La2Rh2Si (C2/c, monoclinic)
functional: DFT (r2SCAN)
principal component of the electric field gradient at the silicon site: -2.03 ×10²¹ V/m²
η of the EFG at Si: 0.39

Li3Ce3PaSe8 (R-3m, rhombohedral)
functional: r²SCAN+rVV10
Js: 0.12 T

BaHI2 (C2/m, monoclinic)
functional: hybrid DFT (HSE06)
calculated band gap: 4.59 eV

La2AgBiS5 (Pnma, orthorhombic)
functional: DFT (r2SCAN)
∂Eg/∂p: -17.7 meV/GPa
calculated derivative of the band gap with respect to ln V: 1.16 eV
calculated change in the smallest direct energy gap per unit volumetric strain: 1.32 eV
bulk modulus B: 65.5 GPa

sulfoapatite Ba10(PO4)6S
functional: DFT (r2SCAN)
conduction-band effective mass: 1.50 m_e

Y3Ni2Ge4 (C2/m)
functional: DFT (r2SCAN)
principal component of the electric field gradient at the nickel site: 1.40 ×10²¹ V/m²
η of the EFG at Ni: 0.23
Ni quadrupolar coupling magnitude: 5.48 MHz
highest-frequency Ni NQR line: 2.77 MHz

Cs2RbTlO3 (C2/m, monoclinic)
functional: r²SCAN+rVV10
⟨V_Bader⟩(Cs): 33.8 Å^3
⟨V_Bader⟩(Rb): 26.2 Å^3
⟨V_Bader⟩(Tl): 20.5 Å^3
⟨V_Bader⟩(O): 18.4 Å^3

TbCoSi3 (I4mm)
functional: DFT (r2SCAN)
imaginary dielectric function ε2 (interband only) at 0.5 eV: 39
imaginary dielectric function ε2 (interband only) at 0.75 eV: 33
imaginary dielectric function ε2 (interband only) at 1 eV: 23
imaginary dielectric function ε2 (interband only) at 1.25 eV: 26
imaginary dielectric function ε2 (interband only) at 1.5 eV: 34
imaginary dielectric function ε2 (interband only) at 2 eV: 26

FeTaSe3 (P21/m)
functional: r²SCAN+rVV10
density of states at the Fermi level with spin-orbit coupling: 0.08 per eV per atom

Ir4SnBi12 (Im-3, cubic)
functional: r²SCAN+rVV10
reflectance at a wavelength of 450 nm: 60 %
reflectance at a wavelength of 550 nm: 57 %
reflectance at a wavelength of 633 nm: 60 %
reflectance at a wavelength of 650 nm: 60 %

TiNb6Mo5 (Cmmm)
functional: DFT (r2SCAN)
ħω_p (intraband, unscreened): 5.65 eV
minimum unscreened plasma energy over polarizations: 4.86 eV
lowest-energy plasmon: 10.91 eV
LSPR quality factor −ε′/ε″ (λ = 633 nm): 0.10
solar absorptance αs (opaque): 32 %
luminous transmittance of a 10 nm thick film: 18 %

Mg2NiZn3 (R-3m, rhombohedral)
functional: DFT (r2SCAN)
C11: 171 GPa
C12: 55.7 GPa
C13: 47.5 GPa
C33: 195 GPa
C44: 64.3 GPa
C14: 10.3 GPa

YRuSn3 (I4mm, tetragonal)
functional: DFT (r2SCAN)
ε′(633 nm): 1.5
imaginary part of the dielectric constant at a wavelength of 633 nm: 24

In4Ti3Br12 (Cm)
functional: r²SCAN+U+rVV10
number of 5s electrons per indium atom in filled states: 1.9
centre of gravity of the occupied In 5s states with respect to the top of the valence band: -3.01 eV
number of 5p electrons per indium atom in filled states: 0.8
number of 3d electrons per titanium atom in filled states: 2.6
centre of gravity of the occupied Ti 3d states with respect to the top of the valence band: -2.14 eV
number of 4p electrons per bromine atom in filled states: 5.4

MnAl3 (P42/mnm, tetragonal)
functional: DFT (r2SCAN)
number of 3d electrons per manganese atom in filled states: 6.1
occupied Mn 3d band center relative to the Fermi level: -2.07 eV
number of 3p electrons per aluminum atom in filled states: 2.1
occupied Al 3p band center relative to the Fermi level: -3.65 eV

Ba3Mg4Zn4 (Immm, orthorhombic)
functional: DFT (r2SCAN)
ε′(633 nm): -12
imaginary part of the dielectric constant at a wavelength of 633 nm: 21

Ba6PdAg5 (Cmmm, orthorhombic)
functional: DFT (r2SCAN)
ε′(633 nm): 7.3
imaginary part of the dielectric constant at a wavelength of 633 nm: 9.7

RhInGe (P-62m)
functional: DFT (r2SCAN)
Ge quadrupolar coupling magnitude: 12.1 MHz
highest-frequency Ge NQR line: 1.98 MHz

Mg14AgSn (P4/mmm, tetragonal)
functional: DFT (r2SCAN)
partial DOS of Ag 4d states at EF per eV and Ag atom: 0.032
partial DOS of Sn 5s states at EF per eV and Sn atom: 0.030
partial DOS of Sn 5p states at EF per eV and Sn atom: 0.51

MnSnVCl6 (P-31c, trigonal)
functional: hybrid DFT (HSE06)
magnitude of the largest Mn magnetic moment within atomic spheres: 4.50 Bohr magnetons
magnitude of the largest V magnetic moment within atomic spheres: 2.49 Bohr magnetons

Rb3NaF4 (I4/mmm, tetragonal)
functional: DFT (r2SCAN)
in-plane (ab) electron effective mass: 0.51 m_e
me*[001]: 0.50 m_e

NaCeCl4 (P-1, triclinic)
functional: r²SCAN+U shifted to the HSE06 gap
589 nm refractive index along an indicatrix axis inclined at 39° to b: 1.67
589 nm refractive index along an indicatrix axis inclined at 52° to b: 1.68
n (λ = 589 nm, E at 39° to c): 1.69

Rb2AgCu2F7 (I4/mmm, tetragonal)
functional: r²SCAN+U
closest Cu–F contact distance: 1.88 angstrom
closest Ag–F contact distance: 2.75 angstrom
closest Rb–F contact distance: 2.83 angstrom

VO(PO4) (P4/nmm)
functional: r²SCAN+SOC
spin-splitting energy ΔE (VB): 0.00 meV
spin-splitting parameter α of the valence band: 0.00 eV Å
spin splitting ΔCB: 0.00 meV
spin-splitting parameter α of the conduction band: 0.00 eV Å